First-principles data

compound, space group, theory, formation energy [eV atom⁻¹]
lead cadmium zinc selenide (PbCd₂ZnSe₄), Pm, HSE06, -0.65